Computed values

PET-OMat-S (machine-learned potential) run on Mg3Hg3As2P (P-6) finished: lowest optical phonon at the zone centre (negative if imaginary) = 31.77 cm⁻¹
PBE+U run on samarium manganese oxide Sm2Mn2O7 (Fd-3m, #227) finished: formation energy = -2.82 eV/atom
r2SCAN run on molybdenum tungsten sulfide MoW2S9 (Cmmm, #65), 2 GPa finished: calculated band gap = 0.00 eV
r2SCAN run on SbAuPdSn (P3m1, #156) finished: volume = 21.8 Å³/atom